Calculated properties

Q: What does DFT-PBEsol give for rutile GeO2 [P42/mnm, #136]?
A: The length of lattice vector a is 4.424 Å, the c-axis length is 2.884 Å, the density is 6.158 g/cm³, the nearest-neighbor distance averaged over all atoms is 1.883 Å, the shortest Ge–X distance (X in the first shell) is 1.883 Å and the distance from Ge to its farthest first-shell neighbor is 1.917 Å.
Measurements on it find a = 4.395, c = 2.852 Å (argutite (tetragonal)) and a density of 6.239 g/cm³ (tetragonal, 298 K).

Q: What does DFT-PBE give for PtCu2 [C2/m, #12]?
A: The length of lattice vector a is 8.225 Å, the b is 3.833 Å, the c-axis length is 5.272 Å, the density is 13.40 g/cm³, the nearest-neighbor distance averaged over all atoms is 2.604 Å and the β angle of the conventional unit cell is 106.1 deg.

Task: estimate the DFT-PBE result for InGa3Al2N6 [P3m1, #156] (+1.5% biaxial strain in the (0001) plane).
Answer: length of lattice vector a 3.290 Å, c-axis length 15.79 Å, density 5.185 g/cm³, nearest-neighbor distance averaged over all atoms 1.961 Å, shortest Ga–X distance (X in the first shell) 1.976 Å and distance from Ga to its farthest first-shell neighbor 2.002 Å

Q: What does DFT (LDA) give for ZrGeO4 [I-4m2, #119] (+1.5% biaxial strain in the (110) plane)?
A: The length of lattice vector a is 3.783 Å, the c-axis length is 10.35 Å, the density is 5.109 g/cm³, the nearest-neighbor distance averaged over all atoms is 1.927 Å, the shortest Zr–X distance (X in the first shell) is 2.016 Å and the distance from Zr to its farthest first-shell neighbor is 2.182 Å.